When silver at the aluminum position in YAl3N4 (space group Cm, #8) (alloy with ordered site occupancy, 2a crystallographic site with 4 adjacent nitrogen atoms, 1.96 Å away on average) is calculated with hybrid DFT (HSE06), the distance from the Ag atom to its nearest neighbour, N (charge +4) is 2.18 Å, the displacement of the Ag atom from the lattice site (charge +4) is 1.04 Å, the distance from the Ag atom to its nearest neighbour, N (charge +3) is 2.19 Å, the displacement of the Ag atom from the lattice site (charge +3) is 0.96 Å, the distance from the Ag atom to its nearest neighbour, N (charge 0) is 2.27 Å and the displacement of the Ag atom from the lattice site (charge 0) is 0.18 Å.